PBE0-D3(BJ)//ωB97X-D3(BJ) predicts that the gas-phase dissociation InH3(py) → InH3 + pyridine (py: pyridine) (remark: not checked against measurements) has a bond dissociation energy at 0 K of 0.81 eV. PBEsol gives Al substituting for Sc at the coincidence interface of Al₃Sc(111) with N-terminated WC-type TaN(0001) (interface supercell with 1:4 surface cells, twist 0°, TaN strain components -1.6% and -1.6%, 1 antisite atom per 0.87 nm²) (remark: the same calculation in r2SCAN missed its lab check; an idealized interface, with no sites tried inside the TaN; the conductor would break within itself first; the fracture surfaces are metastable) a Rice-Wang change in the work of separation per antisite atom (negative if embrittling) (antisite atom on the TaN fracture surface) of -1.30 eV.